First-principles data

Mg<sub>3</sub>NiPd<sub>2</sub>Sn<sub>3</sub> (space group I-4m2, tetragonal) by r²SCAN -> share of sunlight that a flat surface absorbs 26 %, plasmonic quality −ε1/ε2 at 633 nm 1.64, reflectance at 633 nm 74 %, transmittance of daylight through a film 10 nm thick 53 %, contrast of the reflectance between polarisations at 633 nm 1 points, mean ε2 of the transitions between bands from 800 to 2500 nm 21.8
Mg<sub>3</sub>NiPt<sub>2</sub>Sn<sub>3</sub> (space group P3m1, trigonal) by r²SCAN -> share of sunlight that a flat surface absorbs 27 %, plasmonic quality −ε1/ε2 at 633 nm 1.47, reflectance at 633 nm 73 %, transmittance of daylight through a film 10 nm thick 50 %, contrast of the reflectance between polarisations at 633 nm 1 points, mean ε2 of the transitions between bands from 800 to 2500 nm 23.5
AgSb<sub>6</sub>PTe<sub>2</sub> (space group R-3m, rhombohedral) by r²SCAN -> share of sunlight that a flat surface absorbs 15 %, plasmonic quality −ε1/ε2 at 633 nm 1.84, reflectance at 633 nm 87 %, transmittance of daylight through a film 10 nm thick 14 %, contrast of the reflectance between polarisations at 633 nm 2 points, mean ε2 of the transitions between bands from 800 to 2500 nm 119.7
CoSbTe (space group Pmn2<sub>1</sub>, orthorhombic) by r²SCAN -> share of sunlight that a flat surface absorbs 49 %, plasmonic quality −ε1/ε2 at 633 nm 0.00, reflectance at 633 nm 52 %, transmittance of daylight through a film 10 nm thick 16 %, contrast of the reflectance between polarisations at 633 nm 2 points, mean ε2 of the transitions between bands from 800 to 2500 nm 8.2
PtSbS (space group Pca2<sub>1</sub>, orthorhombic) by r²SCAN -> share of sunlight that a flat surface absorbs 54 %, transmittance of daylight through a film 200 nm thick 0.0 %
LuHg<sub>3</sub> (space group P6<sub>3</sub>/mmc, hexagonal) by r2SCAN+rVV10 -> share of sunlight that a flat surface absorbs 25 %, plasmonic quality −ε1/ε2 at 633 nm 1.30, reflectance at 633 nm 77 %
PdAsS (space group Pmn2<sub>1</sub>, orthorhombic) by r²SCAN -> share of sunlight that a flat surface absorbs 51 %, transmittance of daylight through a film 200 nm thick 0.0 %
Na<sub>3</sub>MgPd<sub>2</sub>Cd<sub>4</sub> (space group P4/mbm, tetragonal) by r²SCAN -> share of sunlight that a flat surface absorbs 23 %, plasmonic quality −ε1/ε2 at 633 nm 1.84, reflectance at 633 nm 80 %, transmittance of daylight through a film 10 nm thick 40 %, contrast of the reflectance between polarisations at 633 nm 2 points, ratio of the second-greatest to the greatest of the three principal plasma energies 0.86
LiTiPt<sub>2</sub> (space group Fm-3m, cubic) by r²SCAN -> share of sunlight that a flat surface absorbs 38 %, plasmonic quality −ε1/ε2 at 633 nm 0.16, reflectance at 633 nm 51 %, transmittance of daylight through a film 10 nm thick 29 %, contrast of the reflectance between polarisations at 633 nm 0 points, ratio of the second-greatest to the greatest of the three principal plasma energies 1
tsumoite (bismuth monotelluride), wavelength: 250, thickness: 10 by PBEsol -> share of sunlight that a flat surface absorbs 26 %, transmittance of daylight through a film 10 nm thick 9 %, width of the hyperbolic range of photon energy 0.00 eV, contrast of the reflectance between polarisations at 250 nm 19 points
Sr<sub>2</sub>Tl<sub>2</sub>N (space group Pmmn, orthorhombic) by r²SCAN -> share of sunlight that a flat surface absorbs 44 %, plasmonic quality −ε1/ε2 at 633 nm 0.00, reflectance at 633 nm 55 %, transmittance of daylight through a film 10 nm thick 26 %
WCrP<sub>2</sub> (space group P6<sub>3</sub>/mmc, hexagonal), wavelength: 633, thickness: 10 by PBEsol -> share of sunlight that a flat surface absorbs 48 %, share of daylight that a film 10 nm thick passes 29 %, width of the hyperbolic range of photon energy 0.00 eV